DFT results

At the rev-vdW-DF2 level, VS2 (P-3m1) shows a volume per atom of 17 Å^3/atom.

According to r2SCAN, IrMo2 (#225) (external pressure of 3 GPa) has a volume per atom of 18 Å^3/atom.

At the vdW-DF-C09 level, PdNiCo2Sn4 (P-3m1) shows a volume per atom of 18 Å^3/atom.

According to LDA, GeSi2O6 (C222) (at 6 GPa) has a volume per atom of 13 Å^3/atom.

According to PBEsol, ordered Ta0.25Nb0.75 (#225) has a volume per atom of 18 Å^3/atom.

At the rVV10 level, PtSn2S3Se3 (#8) ((001) plane strained biaxially by +0.8%) shows a volume per atom of 24 Å^3/atom.

At the optB88-vdW level, ordered Hf0.5Ti0.5Ge (#51) ((001) plane strained biaxially by +1.5%) shows a volume per atom of 18 Å^3/atom.

At the rVV10 level, GaB2N3 (#155) shows a volume per atom of 11 Å^3/atom.